First-principles data

With MACE-MPA-0 (machine-learned potential), we obtain for a neutral Zr-on-Hf antisite defect (site 2 of 2) in rhombohedral Hf4 N5 Zr1 (R-3m, rhombohedral) (pure-element reservoirs, 30-atom supercell) a formation energy of 0.16 eV.

With PBEsol, we obtain for orthorhombic Al2 As1 In1 P2 (Imm2, orthorhombic) (remark: doubtful) a m<sub>e</sub>* of 0.33 m_0.